Calculated properties

[LC-ωPBE-D3(BJ)/SMD//B3LYP-D4] the aqueous cleavage of the In-O bond of In(OH)2(H2O)-OIn(OH)2(H2O) (a cluster model of In2O3) by H2PO4⁻, 3 further explicit waters, etchant at 1 mol/L, a path on which the metal first binds the new group (remark: this method missed its lab check; includes the metal's uptake of water; the metal may hold too few waters; forms with a further bridge, which can be much lower, were left out): Gibbs energy change ΔG for forming the prereaction complex from the separated reactants at 25 °C = -67.5 kJ mol⁻¹, first transition-state free energy with respect to infinitely separated reactants (indium–oxygen bond formation and hydrogen transfer, 25 °C) = -50.1 kJ mol⁻¹, relative free energy of the pre-cleavage intermediate carrying a new non-aqua ligand on the metal (25 °C, sum of isolated reactants set to zero) = -97.7 kJ mol⁻¹, Gibbs energy of the In–O cleavage transition state (TS2) at 25 °C measured from the reactants at infinite separation = -54.1 kJ mol⁻¹, relative free energy of the product complex (PC) at 25 °C, with the sum of the isolated reactants set to zero = -59.9 kJ mol⁻¹
[HSE06] zincblende gallium monoarsenide, Te_As–V_Ga pair, charge -1, spin 1/2, about Cs symmetry, nucleus: As with 3 Ga at 2.42 to 2.45 Å, 3.68 Å from the atom with the most spin, mean of 2 alike (remark: sensitive to the k-mesh; the isotropic part lacks core polarization; in a test radical the isotropic part was over 25% off the all-electron value): isotropic hyperfine coupling to arsenic-75 = 98.2 MHz, b(⁷⁵As) (anisotropic hf term, A∥ = a + 2b) = 15.4 MHz
[r²SCAN] MgZnO2 (Pmc21) with W on 3.12% of the Mg sites (6.6×10²⁰ cm⁻³), ordered alloy, periodic array of neutral dopants, at the undoped r2SCAN lattice, site symmetry m, no spin-orbit coupling (remark: not checked against measurements; another form is close in energy, and other methods may prefer it): mean energy of the minority-spin W d level in the conduction band relative to the VBM = 4.85 eV, bottom of the minority-spin W d level in the conduction band above the valence band edge = 4.55 eV, top of the minority-spin W d-derived conduction-band states, measured from the valence band maximum = 5.36 eV, filling fraction of the minority-spin W d level resonant with the conduction band = 0.0 %, minority-spin W d conduction-band level weight on W = 61 %
[r²SCAN+rVV10 on rescaled rev-vdW-DF2 geometries] Mo substituting for one Ti atom at a depth of 1.1 Å in Si/Ti-terminated Ti5Si3(0001) (remark: the same calculation in rev-vdW-DF2 missed its lab check on pure metals; the slab may have a lower magnetic state): substitution energy of Mo for Ti relative to bulk Mo and bulk Ti = 0.37 eV, segregation energy E_seg with respect to the same type of site at a depth of 3.8 Å (negative if this site is favoured) = 0.14 eV
[LAK on r²SCAN geometries] amorphous oxide with a metal composition of In:Ga:Zn = 4:1:1, In atom (neighbours O at 2.11, 2.14, 2.15, 2.27 and 2.35 Å; H at 1.93 Å; nearest metal In at 3.19 Å; 1.93 Å from the defect) at an O vacancy holding one H (charge +1; as H on metal; the missing O was bonded to 4 In; nearest metals In at 2.1 Å, In at 2.2 Å, In at 2.3 Å, In at 2.8 Å and In at 3.8 Å) (remark: such values missed their lab check, which had only other elements; a learned potential made the glass): indium-115 quadrupolar coupling C_Q = 238 MHz, asymmetry parameter of the nuclear quadrupole interaction = 0.45
[transition-state theory on PBEsol with r²SCAN+rVV10's prefactor] single Zr adatom on one-layer MoTe2 (remark: the same calculation in r2SCAN+rVV10 missed its lab check on barriers; a closer site of lower spin may have been missed): k_hop per path along the easiest direction (T = 25 °C) = 6200 s⁻¹, k_hop per path along the easiest direction (T = 100 °C) = 390000 s⁻¹, k_hop per path along the easiest direction (T = 250 °C) = 4.5e+07 s⁻¹, k_hop per path along the easiest direction (T = 400 °C) = 6.3e+08 s⁻¹
[PBEsol ΔSCF on r²SCAN+rVV10 geometries] hydroxylated α-Al2O3(0001) slab carrying 15.3 bridging OH groups per square nanometer of surface, N atom (in C12H29N3Ta; bonded to C and Ta) of the adsorbed product of the step O-H* + Ta(NtBu)(NEt2)3 → O-Ta(NtBu)(NEt2)2* + HNEt2, surface concentration Γ = 0.73 nm⁻² (remark: its lab check passed, but had no case like this; the product may have lower forms): N 1s core-level binding energy (CLBE, from the surface's pre-adsorption vacuum level, aligned to one measured peak) = 400.54 eV
[r²SCAN] monoclinic zirconium(IV) oxide, Pd_Zr defect, total magnetic moment 1 μB for q = +1 and 0 μB for q = 0 (remark: the same atoms are lower as another defect; such energies were too low in their lab check): Eem for electron capture at q = +1 (vertical, if radiative) = 3.33 eV
[transition-state theory on rev-vdW-DF2 with r²SCAN+rVV10's prefactor] a single Ti adatom on bare NiAl(110) (remark: the same calculation in r2SCAN+rVV10 missed its lab check on barriers): jump rate per path in the next-easiest direction after the easiest at 25 °C = 4.2 s⁻¹, jump rate per path in the next-easiest direction after the easiest at 100 °C = 1000 s⁻¹, jump rate per path in the next-easiest direction after the easiest at 250 °C = 530000 s⁻¹, jump rate per path in the next-easiest direction after the easiest at 400 °C = 1.7e+07 s⁻¹
[HSE06] N substituting for O, with H added, near the a-HfO2/a-In3GaZn2O8 interface, distance from interface 1 into the amorphous In3GaZn2O8: 6.4 Å (remark: one site in one model; includes a wider rearrangement of the stack; its depth differs with its charge; the passivant doesn't stay bonded at the defect; not checked against measurements): E_reaction (passivation, H2 reservoir) at EF = E_midgap of amorphous In3GaZn2O8, negative for exothermic = -1.64 eV
[HSE06 on r²SCAN geometries] diamond (Fd-3m) with Tl_C defects at a concentration of 2.8×10²¹ cm⁻³ (site fraction 1.56%), periodic dopants in the neutral charge state, lattice vectors of the r2SCAN-relaxed undoped host, spin-orbit effects omitted (remark: not checked against measurements; the valence band edge is ill-defined): computed mean position of the lowest impurity band in the majority spin channel within the gap above E_VBM = 0.44 eV, computed minimum energy of the lowest spin-majority impurity band in the band gap, measured from the valence band maximum = 0.18 eV, computed maximum energy of the lowest majority-spin defect band in the gap above the valence band edge = 1.22 eV, electron filling of the lowest-lying majority-spin impurity band within the bandgap = 100 %, share on Tl of the lowest majority-spin impurity band in the gap = 27 %, thallium-neighbour weight of the lowest majority-spin impurity band in the gap = 38 %
[harmonic transition-state theory on RPBE//rev-vdW-DF2] dissociation of adsorbed HCl into adsorbed Cl and H on the Si-terminated NiSi2(111) surface precovered with 15.6 Ni per nm², supercell area of 1.15 nm²: log10 of the forward rate constant in s⁻¹ at 200 °C = 11.5, log10 of the forward rate constant in s⁻¹ at 300 °C = 11.5, log10 of the forward rate constant in s⁻¹ at 400 °C = 11.6, log10 of the reverse rate constant in s⁻¹ at 300 °C, per site at unit coverages = 8.8, log10 of the reactive sticking coefficient at 300 °C = -2.9
[HSE06] rhombohedral dibismuth triselenide (space group R-3m), Ti_Bi defect, chemical potentials referenced to the elemental phases (remark: a hybrid suits this metal reservoir poorly; not checked against measurements): defect formation energy E^f for a mid-gap Fermi level = -2.35 eV, energetically most favorable charge state, Fermi level halfway between VBM and CBM = 1 e, ΔEf(q = +1) with the Fermi energy at the VBM = -2.77 eV, ΔEf(q = 0) with the Fermi energy at the VBM = -2.23 eV
[r²SCAN] zincblende zinc monosulfide, Na_Zn–H_i pair, charge 0, atom: Na with 6 S at 2.53 to 3.13 Å and 3 Zn at 2.84 Å, part of the defect (remark: leaves out electrons in basins with no nucleus): net Bader charge on Na in the ground state = 0.82 e
[r²SCAN] Si_Al defect near the interface between amorphous Al2O3 and the amorphous SiO2 beneath it, 4.9 Å into the amorphous Al2O3 from interface 2, at a site bonded to 5 O, Fermi level at the VBM of amorphous Al2O3, against Si and fcc Al (remark: one site in one model; includes a wider rearrangement of the stack; not checked against measurements): formation energy of the defect with charge q = +1 = -0.65 eV, formation energy of the defect with charge q = 0 = 3.65 eV
[DD-PBE0 on HSE06 geometries] h-boron nitride, C_N–Mg_B pair, at the measured lattice, charge +1, spin 1/2, about Cs symmetry, nucleus: N with 2 B at 1.44 Å and 1 Mg at 2.01 Å, with the most spin, mean of 2 alike: ¹⁴N Fermi contact hyperfine constant = 51.6 MHz, axial part b of the ¹⁴N hyperfine interaction (A∥ = a_iso + 2b) = 24.9 MHz, ¹⁴N NQCC = 2.65 MHz, Voronoi atomic spin population ρ = 0.481 electrons
[RPBE] isolated Au adatom on strained Ni(111) (in-plane εxx = εyy = −1.5%) (remark: the same calculation in r2SCAN+rVV10 missed its lab check on metal adatoms): energy of adsorption from the free atom (negative for stable adsorption) = -2.511 eV
[DD-PBE0 on HSE06 geometries] monoclinic hafnium(IV) oxide, Al_Hf–In_Hf pair, charge -1, spin 1/2, about C1 symmetry, nucleus: Hf with 7 O at 2.04 to 2.25 Å, 6.69 Å from the atom with the most spin (remark: this charge is never the stable one): Voronoi atomic spin population ρ = 0.000 electrons
[r²SCAN] MgO (magnesium monoxide) (space group Fm-3m), Ga_Mg–H_i pair, global-minimum configuration found for each charge state (remark: the pair may not be bound; not checked against measurements): relaxation volume at charge +2, Fermi level at the top of the valence band = 6.0 Å^3, relaxation volume of the defect with charge +2, electron chemical potential at the CBM = 25.6 Å^3, strain derivative of the defect formation energy, dE_f/dε, for biaxial tension in the (001) plane, q = +2, EF at the VBM = -86 meV/%, strain derivative of the defect formation energy for uniaxial stress along [110] (tensile strain positive), charge state +2, EF at the VBM, minimum over defect orientations = -61 meV/%, maximum strain derivative of the defect formation energy over orientations, uniaxial tension along [110], charge state +2, Fermi level at the VBM = -21 meV/%
[PBEsol] AlN in the NaCl (B1) structure containing 4.17% strontium and 4.17% silicon on the metal sites, cell and ions relaxed to zero stress, single Al44Sr2Si2N48 SQS cell (remark: not checked against measurements): unit-cell parameter a = 4.103 angstrom
[LAK with a full core hole on r²SCAN geometries] a-In-Zn-O (cation ratio In:Zn = 5:1), O atom (neighbours In at 2.08 Å (which has 5 O), In at 2.12 Å (5 O), In at 2.15 Å (6 O); 3.88 Å from the defect) at an O vacancy (charge 0; the missing O was bonded to 3 In; nearest metals In at 1.6 Å, In at 1.7 Å, In at 2.0 Å and In at 3.8 Å), broadening of 1 eV, energy axis shifted so the ZnO peak matches experiment (remark: such values missed their lab check; a learned potential made the glass): O K-edge onset energy (σ = 0.25 Mb) = 531.19 eV, spectral centroid Ec of the oxygen K-edge absorption in the range 528 to 548 eV = 538.56 eV, O K-edge XANES peak energy (peak 1 of 4) = 532.6 eV, O K-edge XAS peak position (peak 2 of 4) = 535.0 eV, O K-edge photoabsorption peak location (no. 3 of 4) = 537.0 eV, position of the 4th of 4 absorption peaks at the O K edge = 543.9 eV
[r²SCAN+rVV10 on r²SCAN geometries] Mo (molybdenum) (space group Im-3m), cleavage through a sheet of Zr on Mo sites in the (100) plane, Zr areal density 2.52 nm⁻², i.e. 1 per 4 in-plane primitive cells, uncharged cell, interlayer spacing 1.58 Å at the cut (remark: the same calculation in r2SCAN missed its lab check; r2SCAN probably overstates the clean faces' magnetism): segregation energy per Zr atom from the bulk to the relaxed fracture surface (negative for an embrittler) = -1.19 eV, relaxed (W_sep − W_sep,pure)/W_sep,pure = -6.4 %
[DLPNO-CCSD(T)/CBS//B3LYP-D4 plus ωB97M-V/SMD solvation] aqueous hydrolysis of the silicon model compound SiF3-SiH2OH at the Si-Si bond, 3 additional explicit water molecules, pure water, associative mechanism (remark: this method missed its lab check): Gibbs energy change ΔG for forming the prereaction complex from the separated reactants at 25 °C = 18.7 kJ mol⁻¹, first transition-state free energy with respect to infinitely separated reactants (silicon–oxygen bond formation and hydrogen transfer, 25 °C) = 47.8 kJ mol⁻¹, free-energy difference at 25 °C (first intermediate, an adduct, minus separated reactants) = 21.6 kJ mol⁻¹, relative Gibbs energy of TS2 (Si-Si cleavage, 25 °C, separated reactants = 0) = 99.4 kJ mol⁻¹, Gibbs free energy of the second intermediate (bond cleaved, new group on the central atom) relative to the separated reactants at 25 °C = 72.9 kJ mol⁻¹, free energy of the third transition state (2 hydrogen transfers) relative to the isolated reactants at 25 °C = 92.4 kJ mol⁻¹
[PBEsol on rescaled r²SCAN geometries] Cu (copper) (space group Fm-3m), free-standing 3.1 nm thick (111) film, 15-atomic-layer slab, ordered O adsorption on the top side at a coverage of 9 × 10¹⁴ atoms/cm² (remark: functionals differ widely on its moments): maximum magnetic moment per atomic site = 0.00 μ_B